Simulation summary

tetragonal ZrPbO₄ (110) (space group I4₁md), t_film = 7.4 Å by HSE06 hybrid DFT → surface energy 1.05 J/m2
FeCo5 (space group P-62m), (10-10) surface, 3.7 Å film by r2SCAN meta-GGA (remark: doubtful: it includes the strain energy of another functional's geometry) → surface energy 2.47 J/m2